formula; system; functional; remark; ⁷¹Ga quadrupole coupling constant (C_Q) [MHz]; EFG tensor asymmetry
a-InGaZnO4 cooled at a rate of 3 × 10¹² K/s; "Ga atom (with a share of the trapped electrons; neighbours O at 1.84, 1.90 and 1.99 Å; nearest metal In at 2.53 Å; 2.38 Å from the defect) at interstitial H (charge -1; as a hydroxyl; nearest metals Ga at 2.4 Å, Ga at 2.4 Å, Zn at 2.5 Å, In at 3.1 Å and In at 3.2 Å)"; r²SCAN; "such values missed their lab check; a learned potential made the glass; metals trap two of the electrons, and in HSE06 such forms are almost never as stable as charge +1; includes a lasting rearrangement of the glass"; -27.9; 0.67